First-principles data

[r2SCAN+rVV10] RbTlHg₂Cl₆ (C2/c): centre of gravity of the occupied Hg 5d states with respect to the top of the valence band = -5.80 eV, number of electrons in occupied 3p states per Cl atom = 5.6, centre of gravity of the occupied Cl 3p states with respect to the top of the valence band = -1.92 eV
[r2SCAN+U] Rb₂UBr₅ (Pnma): centre of gravity of the occupied Br 4p states with respect to the top of the valence band = -3.13 eV
[r²SCAN] Tl₂CuMnS₄ (Fddd): centre of gravity of the occupied Mn 3d states with respect to the top of the valence band = -3.18 eV, number of electrons in occupied 3p states per S atom = 4.6, centre of gravity of the occupied S 3p states with respect to the top of the valence band = -3.04 eV
[r2SCAN+rVV10] Bi₂Te₇Cl₈ (P-1): centre of gravity of the occupied Te 5p states with respect to the top of the valence band = -2.97 eV, number of electrons in occupied 3p states per Cl atom = 5.5, centre of gravity of the occupied Cl 3p states with respect to the top of the valence band = -3.08 eV
[r2SCAN+rVV10] Ba2PbAsP (P21/m): centre of gravity of the occupied As 4s states with respect to the top of the valence band = -9.75 eV, number of electrons in occupied 4p states per As atom = 4.4, centre of gravity of the occupied As 4p states with respect to the top of the valence band = -1.58 eV, number of electrons in occupied 3p states per P atom = 4.6, centre of gravity of the occupied P 3p states with respect to the top of the valence band = -1.70 eV
[r2SCAN+rVV10] BiSeBr (Pnma): centre of gravity of the occupied Br 4p states with respect to the top of the valence band = -1.87 eV
[r2SCAN+rVV10] Tl₂H₂Se (C2/m): centre of gravity of the occupied Se 4p states with respect to the top of the valence band = -2.05 eV
[r²SCAN] Cu2FeSiS4 (I-42m): centre of gravity of the occupied S 3p states with respect to the top of the valence band = -4.29 eV